Computed values

With r2SCAN, we obtain for rhombohedral germanium telluride in #160 (polar rhombohedral structure, in biaxial tension in (11-20), equal strains in the plane, free along its normal) (remark: past the first instability in r2SCAN) an average biaxial true stress at 8% equibiaxial strain of 3.24 GPa, an average biaxial true stress at 10% equibiaxial strain of 3.48 GPa, an average biaxial true stress at 12% equibiaxial strain of 3.60 GPa, an average biaxial true stress at 14% equibiaxial strain of 3.53 GPa and an average biaxial true stress at 16% equibiaxial strain of 3.38 GPa.
With r2SCAN, we obtain for cubic niobium nitride in #225 (in biaxial tension in (111), equal strains in the plane, free along its normal) (remark: in r2SCAN the structure is unstable, or nearly so, even before it's strained) an average biaxial true stress at 12% equibiaxial strain of 34.7 GPa, an average biaxial true stress at 12.9% equibiaxial strain of 35.1 GPa, an average biaxial true stress at 14% equibiaxial strain of 34.6 GPa and an average biaxial true stress at 16% equibiaxial strain of 18.3 GPa.